Computed values

InBiTeS$_{2}$ (P2$_{1}$/m, monoclinic) | r2SCAN+rVV10 | CBM effective mass 0.36 m_0
FeMg$_{5}$O$_{6}$ (C2/m, monoclinic) | r2SCAN+U | CBM effective mass 15.00 m_0
W$_{2}$MgLi$_{2}$O$_{8}$ (P$\bar{1}$, triclinic) | r2SCAN meta-GGA | CBM effective mass 5.40 m_0
VLi$_{4}$N$_{3}$ (Ibca, orthorhombic) | r2SCAN meta-GGA | CBM effective mass 1.60 m_0